Simulation summary

HSE06+D3(BJ) predicts that a selenium vacancy close to the a-Al₂O₃/ML-WSe₂ interface (1.6 Å inside the WSe₂ monolayer, measured from interface 1) (remark: one site in one model; one charge is only metastable; includes a wider rearrangement of the stack; this method missed its lab check) has a Fermi level at the -1/-2 charge-state crossover, relative to the monolayer WSe₂ VBM of 1.86 eV.
r2SCAN molecular dynamics predicts that a knocked-on oxygen atom in InGaZnO₄ (Ga/Zn-ordered layered cell with b shortest and c longest, coordinated by 1 Ga and 3 In, 182-atom cell, 0 K, kick direction [1 -0.25 -0.31], 65° off the closest bond direction, missing the O atom 4.5 Å downrange by 0.7 Å, one MD trajectory at 13.1 eV recoil energy) (remark: may be off, as a trajectory didn't conserve energy well; may depend on the k-points and the cell's size) has a potential energy relative to the perfect crystal at 314.15 fs of 8.32 eV.
DFT-r2SCAN predicts that Zn migration by the vacancy mechanism in HfC (Fm-3m) (on C's site, paired with a vacancy of C) has a m_Zn, lowest-energy state of 0 μ_B, a relaxation volume Ω_rel of the lowest-energy state of 11.7 Å³ and a nearest zinc-hafnium separation in the lowest-energy state of 2.52 Å.
transition-state theory with Eckart tunneling on PBE0-D3(BJ)//ωB97X-D3(BJ) predicts that the gas-phase ligand-exchange reaction Pt(CH₂CHCH₂)₂ + SiCl(CH₃)₃ → Pt(CH₂CHCH₂)Cl + Si(CH₂CHCH₂)(CH₃)₃ (remark: not checked against measurements; part of the path wasn't followed, so the barrier may be higher) has a log10 k at 100 °C (high-pressure limit, k in cm³ molecule⁻¹ s⁻¹) of -32.0, a log10 k at 200 °C (high-pressure limit, k in cm³ molecule⁻¹ s⁻¹) of -28.5, a log10 k at 300 °C (high-pressure limit, k in cm³ molecule⁻¹ s⁻¹) of -26.2 and a log10 k at 400 °C (high-pressure limit, k in cm³ molecule⁻¹ s⁻¹) of -24.6.
transition-state theory on HSE06//r2SCAN+rVV10 with r2SCAN+rVV10's prefactor gives a single Mg adatom on bare wurtzite ZnO(10-10) (remark: the same calculation in r2SCAN+rVV10 missed its lab check on barriers; the adatom is metastable, as it's lower once it enters or rearranges the surface) a rate constant k_hop(25 °C) per path, second easiest direction of 3.3e-06 s⁻¹, a rate constant k_hop(100 °C) per path, second easiest direction of 0.024 s⁻¹, a rate constant k_hop(250 °C) per path, second easiest direction of 610 s⁻¹ and a rate constant k_hop(400 °C) per path, second easiest direction of 170000 s⁻¹.
transition-state theory with Eckart tunneling on CCSD(T)//ωB97X-D3(BJ) predicts that the gas-phase silylation reaction SiH₂I₂ + SiHCl₃ → SiHI₂SiCl₃ + H₂ (remark: not checked against measurements; its basis overbinds saddles with such heavy atoms, so the barrier is probably too low) has a log10 k at 100 °C (high-pressure limit, k in cm³ molecule⁻¹ s⁻¹) of -53.6, a log10 k at 200 °C (high-pressure limit, k in cm³ molecule⁻¹ s⁻¹) of -45.5, a log10 k at 300 °C (high-pressure limit, k in cm³ molecule⁻¹ s⁻¹) of -40.1 and a log10 k at 400 °C (high-pressure limit, k in cm³ molecule⁻¹ s⁻¹) of -36.3.
r2SCAN+rVV10 predicts that the reaction Mg* + 2 F* + 2 iPrOH(g) → Mg vacancy + Mg(OiPr)2(g) + 2 HF(g) at a top Mg atom (originally bonded to 5 F) on MgF2(110) (1.58 nm² cell) (remark: this method missed its lab check on which materials etch) has an overall reaction energy per atom removed of 7.54 eV.
RPBE//r2SCAN+rVV10 gives the reaction CH3* + H* → CH4(g) (recombinative desorption) at neighbouring atoms of two dimers in one row (Ge-CH3 and Sn-H) on Ge(001)-(2×1), bare except at the reaction site (2.56 nm² surface cell) (remark: r2SCAN+rVV10 missed its lab check on barriers) an activation barrier of 2.17 eV and a ΔE‡_rev (adsorbed products) of 2.18 eV.
RPBE//rev-vdW-DF2 predicts that the reaction CH3OH* → CH3* + OH* on Ir(211) precovered with 9.1 CO per nm² (1.09 nm² cell) (remark: not checked against measurements) has a reaction energy at infinite separation of the adsorbed species of 0.67 eV.
harmonic transition-state theory on RPBE//rev-vdW-DF2 gives the reaction CO* → C* + O* on Si/Ti-terminated C54-TiSi2(131) (axes a < b < c) (remark: the surface itself rearranges) a log10 of the backward rate constant in site⁻¹ s⁻¹ at 300 °C and unit coverages of -4.1.
DFT-HSE06 gives Ga on As's site next to Zn on Ga's site in zinc-blende GaAs (F-43m) (charge 0, spin 1/2, about Cs symmetry, nucleus: As with 4 Ga at 2.46 to 2.48 Å, 3.77 Å from the atom with the most spin, mean of 2 alike) (remark: probably depends on the cell's size; the isotropic part lacks core polarization; in a test radical the isotropic part was over 25% off the all-electron value) a ⁷⁵As A-tensor principal value closest to zero of 7.07 MHz, an intermediate-magnitude principal value of the ⁷⁵As hyperfine tensor of 9.26 MHz and a largest-magnitude principal value of the ⁷⁵As hyperfine tensor of 43.6 MHz.
PBEsol on rescaled r2SCAN geometries gives the Al_Ru + O_i defect complex in hexagonal Ru (#194) (96-site supercell, pair separation 3.15 Å, 2 common host neighbors, O coordinated by 4 Ru) (remark: not checked against measurements; may not be converged with the k-mesh) an E_b (positive if bound) of 0.055 eV.
DFT-r2SCAN gives Zn/Ge co-doped rocksalt AlN with 12.5% Zn and 12.5% Ge on the cation sites (unstressed, disorder represented by a single Al₃₆Zn₆Ge₆N₄₈ quasirandom cell) (remark: the same calculation in HSE06 missed its lab check) a theoretical bandgap (counting any defect levels) of 2.3 eV.
r2SCAN-D4/SMD//B3LYP-D4 predicts that the wet-etch step in which aqueous F⁻ breaks the Sn-O bond of the SnO₂ cluster model Sn(OH)F₂-OSn(OH)₃ (with 3 extra explicit water molecules and 1 M etchant, route where the new group first attaches to the metal) (remark: this method missed its lab check; the change with temperature is unreliable; the metal has fewer neighbors than in many solids, so may react far more easily than its film; the metal may hold too few waters; ωB97M-V's barriers on metals are below measured ones; forms with a further bridge, which can be much lower, were left out) has a per-bond log10 TST rate (rate in s⁻¹) for 1 M etchant at T = 80 °C of 2.3.
r2SCAN with HSE06 band edges predicts that a Pt_Si center in zircon-type ZrSiO₄ (atoms exchanged with reservoirs of the pure elements) (remark: not checked against measurements) has an energy of defect formation with the Fermi level at the gap centre of 11.02 eV and a stable charge state q at midgap E_F of -1 e.
PBEsol on HSE06 geometries gives Cl on O's site next to F on O's site in alpha-Al2O3 (R-3c) (charge -1, spin 1/2, about C1 symmetry, nucleus: F with 3 Al at 1.80 to 2.03 Å and 1 O at 2.06 Å, part of the defect, 1.8 Å from the atom with the most spin) (remark: this charge is never the stable one) a site spin magnetisation (Voronoi-cell integration) of 0.049 electrons.
r2SCAN+rVV10 on rescaled rev-vdW-DF2 geometries gives Rh in place of one Si atom 1.5 Å below the Si-terminated IrSi(011) surface (axes b < a < c) (remark: the same calculation in rev-vdW-DF2 missed its lab check on pure metals; a whole plane shifted sideways, so it may depend on the slab's size) an E_f(Rh_Si) with respect to solid Rh and Si of 2.74 eV.
ωB97X-D3(BJ) predicts that gaseous ScCp2H (name: bis(cyclopentadienyl)hydridoscandium) has a shortest distance from the central scandium atom to a ligand carbon atom of 2.440 Å, a longest Sc–C distance from the central atom to a ligand of 2.449 Å, a Sc–H distance (center to ligand) of 1.825 Å, an angle between the Sc–Cp centroid vectors of 141 ° and an angle at Sc between the Cp ring center and H of 110 °.
DFT-HSE06 predicts that the As_N–Fe_Ga pair in GaN (charge 0, spin 5/2, about C3v symmetry, nucleus: Ga with 4 N at 1.94 to 1.96 Å, 3.22 Å from the atom with the most spin, mean of 6 alike) (remark: the isotropic part lacks core polarization) has a ⁶⁹Ga principal hyperfine coupling constant (smallest in magnitude) of 6.19 MHz, an intermediate-magnitude principal value of the ⁶⁹Ga hyperfine tensor of 6.83 MHz and a largest-magnitude principal value of the ⁶⁹Ga hyperfine tensor of 9.40 MHz.
r2SCAN on HSE06 geometries gives a Ta_Si center in 4H-SiC (4H polytype, charge 0, spin 1/2, on the quasi-cubic site of Si, about C1 symmetry, nucleus: Si with 4 C at 1.85 to 1.89 Å, 3.18 Å from the atom with the most spin, mean of 2 alike) (remark: not fully relaxed; the isotropic part lacks core polarization) a Fermi-contact hyperfine coupling a for silicon-29 of -31.9 MHz and an anisotropic part b of the silicon-29 hyperfine interaction (where A∥ = a + 2b) of -1.58 MHz.
DFT-HSE06 predicts that an Alᵢ center in orthorhombic MgZnO₂ (#26) (ordered alloy, chemical potentials referenced to the elemental phases) (remark: a lower state may be missing; not checked against measurements) has an energy of defect formation with the Fermi level at the gap centre of -1.71 eV, a stable charge state q at midgap E_F of 3 e, a formation energy at the VBM for charge state +3 of -7.51 eV and a formation energy at the VBM for charge state +1 of -1.05 eV.
r2SCAN on HSE06 geometries gives the C_O–C_O pair in m-ZrO₂ (charge +1, spin 1/2, on the O site with 3 Zr at a mean 2.09 Å and the O site with 3 Zr at a mean 2.09 Å, about C1 symmetry, nucleus: C with 1 C at 1.29 Å and 3 Zr at 2.24 to 2.69 Å, part of the defect, 1.29 Å from the atom with the most spin) (remark: in a test radical the isotropic part was over 25% off the all-electron value) an isotropic ¹³C hyperfine coupling constant of 19.8 MHz and an anisotropic ¹³C HFC A_aniso (A∥ = A_iso + 2A_aniso) of 22.1 MHz.
harmonic transition-state theory on rev-vdW-DF2 predicts that H₂* + Cl* → HCl* + H* on the silicon-terminated (110) surface of Mo₅Si₃ (remark: this method missed its lab check on barriers) has a log10 of the forward rate constant in s⁻¹ at 200 °C, per site at unit coverages of -4.2, a log10 of the forward rate constant in s⁻¹ at 300 °C, per site at unit coverages of -1.9, a log10 of the forward rate constant in s⁻¹ at 400 °C, per site at unit coverages of -0.2 and a log10 of the backward rate constant in site⁻¹ s⁻¹ at 300 °C and unit coverages of 7.7.
ωB97M-V//ωB97X-D3(BJ) gives the gas-phase dissociation CoCp(PF3)⁻ → CoCp + PF3⁻ (remark: not checked against measurements) a dissociation energy D_0 of 3.15 eV.